Computed values

Calculations on a Cl dopant on an O site (ClO) in ordered Mg0.5Zn0.5O (space group P3m1, trigonal) (Wyckoff 1a (0, 0, 0.61), at the chemical potential limit that most favors the defect) with r2SCAN with HSE06 band edges yield a midgap formation energy of -0.09 eV. With r2SCAN+rVV10, we obtain for the (101) surface of C7H6AgF3N4O3S (space group P21) (ending in H over F (out of CNHF), CNH (out of CNHF) and 2 C) an energy of the lowest unoccupied surface state below the CBM of 0.63 eV and a direction-averaged surface stress (tensile positive) of 0.2 N/m.